Calculated properties

We ran PBEsol+DMFT at 600 K with a fixed double counting, paramagnetic on Co4Ga [I4/m] (double counting: fixed, bands: pbesol, kelvin: 600) and found that its paramagnet's gap by DMFT is 0.0 eV, its mass enhancement by DMFT is 2.09, its electronic heat capacity coefficient γ by DMFT, per formula unit is 59.2 mJ/(mol K²), its paramagnet's largest lasting local moment along one axis by DMFT is 0.67 μB and its largest instantaneous local moment along one axis by DMFT is 1.57 μB. When orthorhombic MnBe3 [Pmmn, #59] (double counting: fixed, bands: pbesol, kelvin: 600) is calculated with PBEsol+DMFT at 600 K with a fixed double counting, paramagnetic, the paramagnet's gap by DMFT is 0.0 eV, the mass enhancement by DMFT is 2.94, the electronic heat capacity coefficient γ by DMFT, per formula unit is 46.7 mJ/(mol K²), the paramagnet's largest lasting local moment along one axis by DMFT is 1.20 μB and the largest instantaneous local moment along one axis by DMFT is 2.18 μB.